Simulation summary

Y-Au compound YAu (space group Cmcm); DFT (r2SCAN) (remark: without LO-TO splitting); highest zone-center phonon frequency 156 cm⁻¹
potassium scandium chloride (KScCl4) (space group Pbcn); r2SCAN+rVV10 (remark: has imaginary modes; without LO-TO splitting); highest zone-center phonon frequency 380 cm⁻¹
scandium gallium molybdenum oxide (ScGaMoO6) (space group P42nm); DFT (r2SCAN) (remark: without LO-TO splitting); highest zone-center phonon frequency 838 cm⁻¹
PBr7 (space group Pnma); r2SCAN+rVV10 (remark: without LO-TO splitting); highest zone-center phonon frequency 479 cm⁻¹
Mn2VO7P (space group Cm); r2SCAN+U (remark: without LO-TO splitting); highest zone-center phonon frequency 1038 cm⁻¹
B19 RhMo; DFT (r2SCAN) (remark: without LO-TO splitting); highest zone-center phonon frequency 218 cm⁻¹
Na2SeO4 (space group Fddd); DFT (r2SCAN) (remark: without LO-TO splitting); highest zone-center phonon frequency 891 cm⁻¹
6H-FeBaO3; r2SCAN+U (remark: has imaginary modes; without LO-TO splitting); highest zone-center phonon frequency 601 cm⁻¹
bismuth magnesium manganese oxide (Bi2MgMnO6) (space group R3); r2SCAN+U (remark: without LO-TO splitting); highest zone-center phonon frequency 682 cm⁻¹
La2O2CN2 (space group P-3m1); DFT (r2SCAN) (remark: without LO-TO splitting); highest zone-center phonon frequency 2095 cm⁻¹
bismuth selenide (Bi2Se3) (space group P-3m1); r2SCAN+rVV10 (remark: without LO-TO splitting); highest zone-center phonon frequency 184 cm⁻¹ [experiment: Bi2Se3 (R-3m): highest zone-centre phonon = 180 cm⁻¹ (bulk A1g(2) mode, cooled in He-flow cryostat, Raman scattering)]
SeO2 (space group P42/mbc); r2SCAN+rVV10 (remark: without LO-TO splitting); highest zone-center phonon frequency 937 cm⁻¹